We ran DFT-PBEsol on GaCd$_2$LiSe$_3$S (P1) and found that its formation energy is -0.73 eV per atom.
We ran HSEsol on Mn$_2$U (Imma) and found that its density of states within about 0.2 eV of the Fermi level is 0.945 states/eV per atom.
We ran BEEF-vdW on ZnFe$_5$ (Cmmm) and found that its density of states within about 0.2 eV of the Fermi level is 0.728 states/eV per atom, its spin polarisation near the Fermi level is -7.52 % and its largest spin moment on one atom is 2.356 μB.
When CsDySe$_2$ (R$\bar{3}$m) is calculated with HISS, the magnetic moment is 1.25 μB per atom.